Computed values

crystal  system  method  remark  transition-state energy relative to the gas-phase reactant [eV]
reaction HCOOH* → HCO* + OH* on Ru(0001) precovered with 1.3 dmpd per nm²  1.59 nm² cell, dmpd: 2,4-dimethylpentadienyl  optB88-vdW//rev-vdW-DF2  the same calculation in rev-vdW-DF2 missed its lab check on clean surfaces' barriers; any barrier to entering the layer is left out  -0.65